DFT results

| Crystal | Symmetry | Functional | Formation energy from the elements [eV/atom] | experiment |
|---|---|---|---|---|
| NaCdBi | P-62m | r²SCAN | -0.31 | - |
| orthorhombic Bi2O3 | #62 | r²SCAN+rVV10 | -1.27 | Bi2O3 (P21/c): formation enthalpy = -138 kcal/mol, or -1.2 eV/atom (298 K) |